Experiment gives UCuSn (P63/mmc) a band gap of 0 eV (CaIn2 type, a metal, no gap). We ran HSE06 on UCuSn (P63/mmc) and found that its calculated bandgap is 0.00 eV.